linear response in r2SCAN gives CaAgIn4 (Cmcm) a λ of 0.49.

linear response in r2SCAN gives PdAs3 (Im-3) a λ of 0.67.

linear response in r2SCAN gives NdSrSi4 (I-4m2) a λ of 0.54.

linear response in r2SCAN gives In3CdY4 (P4/mmm) a λ of 0.24.

linear response in r2SCAN predicts that AgPd2Ca6 (P-31m) has a λ of 0.244.

linear response in r2SCAN gives SrPrIr4 (F-43m) a λ of 2.13.

linear response in PBEsol gives In7Y (Fm-3m) a λ of 0.65.

linear response in r2SCAN gives PdNiGe2 (P21/m) a λ of 0.35.